compound; space group; system; method; remark; electron work function [eV]
CuSnBaSe3; -; (001) thin film, ~9 Å thick, indexed on the ordered crystal's axes; HSE06; -; 4.92
CdSb2; P-3m1, #164; (0001)-oriented surface, 11.0 Å thick film; r²SCAN; -; 5.36
Ti3Rh; Cmcm; (001) surface, 13.1 Å film; PBEsol; -; 4.28
AlPdPtMg; F-43m, #216; (110)-oriented surface, 8.7 Å thick film; HISS; -; 4.54
Al2PdPt8; C2/m, #12; (001)-oriented surface, 11.9 Å thick film; r²SCAN+SOC; -; 4.95
Sb2SSeTe; -; Ge_Sb (site 4 of 6) in a sheet, 1 in every 18 substituted; HSE06; doubtful: the cells may differ in a second way, such as a distortion that only some of them made, so their differences needn't come from the stated change; 5.70
Zn6TiSc2; P6/mmm, #191; (10-10)-oriented surface, 6.4 Å thick film; PBEsol; -; 4.25
ScGeSe; P4/nmm; (100) surface, 5.5 Å film; PBEsol; -; 4.12